Formula; Space group; System; Functional; Remark; Result
the reaction HfBr3* → HfBr2* + Br* on Si-terminated HfSi(210) (axes b < c < a); -; -; r2SCAN+rVV10//rev-vdW-DF2; this method puts whole depositions too far uphill; reaction energy (each species adsorbed separately) 0.62 eV
alpha-quartz GeO2; P3121; Mg on Ge's site, net spin 4 μB at charge +2 and 3 μB at charge +1, in a metastable form at charge +1; HSE06; "it has rearranged away from the named sites; the same atoms are lower as another defect; the spin is unsure; such energies were too low in their lab check"; "vertical emission energy if radiative (electron capture at charge +2) 3.74 eV; vertical photoionization energy (hole release from charge +2) 1.84 eV"
adsorbed HCOOH on Ir(111) with preadsorbed CO at 7.8 per nm²; -; 1.03 nm² cell; rev-vdW-DF2; -; "net Bader charge on the adsorbate 0.03 e; work function change on adsorption -0.46 eV; highest harmonic wavenumber of the adsorbate 3021 cm-1"
aqueous cleavage of the Si-O bond of Si(OH)3-OPO(OH)2 (a cluster model of phosphosilicate glass) by HF with H3PO4; -; 3 further explicit waters, etchant at 1 mol/L, its parts already together, associative path; PBE0-D3(BJ)/SMD//B3LYP-D4; this method missed its lab check; "Gibbs energy of the reactant complex relative to the separated reactants (25 °C) -15.3 kJ/mol; Gibbs energy of the first transition state relative to the separated reactants (Si-F forms and 2 H transfers, 25 °C) 26.9 kJ/mol; Gibbs energy of the intermediate relative to the separated reactants (adduct, 25 °C) -14.7 kJ/mol; Gibbs energy of the second transition state relative to the separated reactants (Si-O breaks, 25 °C) -5.4 kJ/mol; Gibbs energy of the product complex relative to the separated reactants (25 °C) -37.0 kJ/mol"
(110)-oriented silicon in which every top surface atom carries one H atom; -; "etch step (*Si)Si(OH)3 + H2O(g) + NH3(g) → *SiH + NH3(g) + Si(OH)4(g) (H2O breaking the last Si-Si back bond, with NH3 as the proton's relay; once the site has reacted with 2 H2O), 1.25 nm² cell"; HSE06-D3(BJ)//r2SCAN+rVV10 with a ωB97M-V cluster correction; "r2SCAN+rVV10 missed its lab check on barriers; a higher saddle may lie on the way; the saddle covers only a later part of the step"; "activation barrier (from the start of the path) 0.77 eV; transition-state energy (relative to the separated reactants) -0.94 eV"
cubic cadmium(II) telluride; -; H_i-Na_Cd, charge 0, atom: Cd with 4 Te at 2.79 to 2.91 Å and 1 Na at 3.28 Å, 3.3 Å from the defect; r2SCAN ΔSCF; such values missed their lab check, which had only other elements; "core-level Cd 3d binding-energy shift (relative to the perfect crystal) 0.00 eV; initial-state part of the Cd 3d shift (relative to the perfect crystal) 0.01 eV; final-state (screening) part of the Cd 3d shift (relative to the perfect crystal) -0.01 eV"
gaseous MoCp2(OH); -; name: bis(cyclopentadienyl)(hydroxo)molybdenum; binary-encounter-Bethe (BEB) theory on G0W0 levels//ωB97X-D3(BJ); not checked against measurements; "peak total electron-impact ionization cross section 34.0 Å²; electron energy at the peak of the ionization cross section 70 eV"
N in-diffusion at Al/Ni-terminated NiAl(110); -; the most weakly bound atom of an adsorbed layer of 5.7 N atoms/nm² (4 per cell), with the others left on the surface, from its most stable site on the surface to that up to 2.15 Å deep; rev-vdW-DF2 + harmonic transition-state theory; not checked against measurements; "log10 of the rate constant in s⁻¹ (200 °C) -1.3; log10 of the rate constant in s⁻¹ (300 °C) 1.2; log10 of the rate constant in s⁻¹ (400 °C) 3.0"
monoclinic indium gallium zinc oxide (InGaZnO4); P2/m; Os_Ga center, Ga and Zn ordered in rows, charge 0, spin 3/2, about Cs symmetry, nucleus: Zn with 4 O at 1.96 to 2.01 Å, 3.54 Å from the atom with the most spin, mean of 2 alike; DD-PBE0 on HSE06 geometries; the isotropic part lacks core polarization; "isotropic ⁶⁷Zn hyperfine coupling a 3.51 MHz; axial ⁶⁷Zn hyperfine coupling b (A∥ = a + 2b) 0.25 MHz"
wurtzite gallium(III) nitride; -; Fe_Ga-B_Ga, charge 0, spin 5/2, about C1 symmetry, nucleus: Fe with 4 N at 1.95 to 2.02 Å, part of the defect and with the most spin; HSE06; "transition-metal guests' couplings missed their lab check; the orbital term is left out, and may be large"; "isotropic ⁵⁷Fe hyperfine coupling a -15.3 MHz; axial ⁵⁷Fe hyperfine coupling b (A∥ = a + 2b) -0.16 MHz"
trigonal Ni2Al3; P-3m1; (10-10)-oriented surface, D513 structure, 17.3 Å slab, relaxed in the 1×1 cell, cut between atomic planes 1.16 Å apart, with Al outermost on one side and Ni and Al on the other, on the side cut with Al outermost, for the Ni atom 1.05 Å below the outermost atom; r2SCAN; -; "outward displacement from the bulk site 0.04 Å; lateral displacement from the bulk site 0.04 Å; Bader charge -2.82 e; shortest Ni-Al distance 2.289 Å"
a-InGaO (In:Ga = 1:5); -; Ga atom (bonded to 4 O at 1.86 to 1.87 Å), defect-free, quenched sample 8; HSE06 on r2SCAN geometries; "such values missed their lab check; a learned potential made the glass"; quadrupole coupling C_Q of ⁷¹Ga -15.9 MHz
clean α-Al2O3(0001) surface; -; C atom (bonded to 3 H and Al, and to Al of the surface) of intact adsorbed AlMeCl2, coverage 0.73 per nm²; r2SCAN ΔSCF on r2SCAN+rVV10 geometries; its lab check passed, but had no case like this; core-level C 1s binding energy (from the vacuum level of the adsorbate-free surface, calibrated to one measured line) 289.56 eV
a-InGaO (In:Ga = 1:2); -; Ga atom (bonded to 5 O at 1.83 to 2.28 Å), defect-free, quenched sample 6; HSE06 on r2SCAN geometries; "such values missed their lab check; a learned potential made the glass"; quadrupole coupling C_Q of ⁷¹Ga 16.5 MHz
m-zirconium oxide; -; Sc_Zr-Nb_Zr, charge 0; r2SCAN; such values missed their lab check, which had only other elements; initial-state Zr 3d binding-energy shift from the perfect crystal (one atom 3.2 Å from the defect's centre) 0.08 eV
bare Ge(100), with buckled dimers (p(2×2)); -; "C atom (in C4H10Al; bonded to 3 H and C; one of 2 alike) of reacted AlEt3 (split into C4H10Al (on Ge) and C2H5 (on Ge)), coverage 0.78 per nm²"; PBEsol ΔSCF on r2SCAN+rVV10 geometries; "its lab check passed, but had no case like this; other products may be lower"; core-level C 1s binding energy (from the vacuum level of the adsorbate-free surface, calibrated to one measured line) 289.28 eV
bare 4H-SiC(11-20); -; etch step CH2F2(g) → CH2 (on 1 Si) + 2 F (each on 1 Si) (CH2F2 breaking its C-F bond), 1.07 nm² cell; transition-state theory on rev-vdW-DF2//r2SCAN+rVV10; "not checked against measurements; a lower path may exist; a spin crossing wasn't calculated; its electronic state is in doubt"; "log10 of the rate of crossing the barrier in s⁻¹ (from the gas at 1 Torr, per free site, 25 °C) 4.5; log10 of the rate of crossing the barrier in s⁻¹ (from the gas at 1 Torr, per free site, 250 °C) 3.6; log10 of the rate of crossing the barrier in s⁻¹ (from the gas at 1 Torr, per free site, 600 °C) 3.4; log10 of the rate constant of crossing the barrier in s⁻¹ (from the adsorbed state, 25 °C) 8.0; log10 of the rate constant of crossing the barrier in s⁻¹ (from the adsorbed state, 250 °C) 10.2; log10 of the rate constant of crossing the barrier in s⁻¹ (from the adsorbed state, 600 °C) 11.5"
P21/c Hf0.5Zr0.5O2 with N substituting on 3.12% of anion sites, charge-balanced by O vacancies at 1.56% site concentration; -; clamped to the polar phase's (001) plane at -2% biaxial strain, in its own lowest orientation, one quasi-random Hf16Zr16O61N2 cell; r2SCAN+rVV10; -; "mean Born effective charge of Hf 5.14 e; mean Born effective charge of Zr 5.25 e; mean Born effective charge of O -2.62 e; mean Born effective charge of N -3.14 e"
interfacial Ti in the Rh(111)/Si3N4(0001) coincidence interface (beta polymorph of Si3N4); -; most stable site, one solute atom per 1.56 nm², matched at 25:3 surface cells, rotated by 30°, Si3N4 strained by 2% and 2%; r2SCAN; an idealized interface, with no sites tried inside the Si3N4; Hirshfeld magnetic moment of the Ti solute 0.00 μB
diamond (carbon); -; H_i-S_C, charge -1, Cs symmetry, local vibrational mode: the highest of 3, mainly a stretch of S-H; r2SCAN; -; "harmonic wavenumber 3116 cm-1; harmonic wavenumber (D in place of the defect's H) 2229 cm-1; harmonic wavenumber (³⁴S in place of ³²S at an S 1.28 Å from the defect's H) 3114 cm-1"
beta-Ga2O3; C2/m; Ti on Ga's site, charge 0, spin 1/2, on the Ga site with 6 O at a mean 2.00 Å, about Cs symmetry, nucleus: Ti with 6 O at 1.96 to 2.14 Å, part of the defect and with the most spin; HSE06; -; "net spin on the atom (in its Voronoi cell) 0.901 electrons; net s spin on the atom (in its PAW sphere) 0.007 electrons; net p spin on the atom (in its PAW sphere) 0.007 electrons; net d spin on the atom (in its PAW sphere) 0.871 electrons"
gaseous InEtCl2; -; name: dichloro(ethyl)indium; binary-encounter-Bethe (BEB) theory on Hartree-Fock orbitals with an ωB97M-V threshold; this method missed its lab check; peak total electron-impact ionization cross section 15.1 Å²
transfer of one hydrogen atom from Si3H8* to the surface, leaving SiH3SiH2SiH2*, on NiSi(111) (Ni/Si-terminated, 2.6 preadsorbed PF3/nm²); -; 1.16 nm² cell; harmonic transition-state theory on rev-vdW-DF2; "this method missed its lab check on clean surfaces' barriers; any barrier to entering the layer is left out"; log10 of the reaction probability per collision from the gas (300 °C, if the layer doesn't block it) -2.5
the reaction TiCpCl3(g) + 17/3 SiH2Cl2(g) → TiSi2(s) + 5/3 CH3CCH(g) + 11/3 SiCl2(g) + 4/3 H2(g) + 7 HCl(g); -; -; RPBE//rev-vdW-DF2; this method missed its lab check, putting depositions too far uphill; "electronic reaction energy 12.39 eV; reaction free energy with each gas at 1 bar (200 °C) 7.26 eV; reaction free energy with each gas at 1 bar (300 °C) 6.27 eV; reaction free energy with each gas at 1 bar (400 °C) 5.28 eV"